We ran r²SCAN on HSE06 geometries on Ag on Zn's site next to F on O's site in wurtzite ZnO (P63mc) (charge +1, spin 1/2, about Cs symmetry) and found that its total spin-up minus spin-down population of the Ag atoms is 0.36 electrons, its total spin-up minus spin-down population of the F atoms is 0.00 electrons, its total spin-up minus spin-down population of the O atoms is 0.59 electrons and its total spin-up minus spin-down population of the Zn atoms is 0.05 electrons.